Crystal	Space group	Functional	Result
Ag2ScSn3Te6 (silver scandium tin telluride)	C2/m, #12	r2SCAN+rVV10	states at the Fermi level per eV per atom of its element (Ag 4d) 0.079; states at the Fermi level per eV per atom of its element (Sc 3d) 0.27; states at the Fermi level per eV per atom of its element (Sn 5s) 0.17; states at the Fermi level per eV per atom of its element (Sn 5p) 0.078; states at the Fermi level per eV per atom of its element (Te 5s) 0.010; states at the Fermi level per eV per atom of its element (Te 5p) 0.27
ErTc2	P63/mmc	r2SCAN	states at the Fermi level per eV per atom of its element (Er 5d) 0.48; states at the Fermi level per eV per atom of its element (Tc 4d) 1.29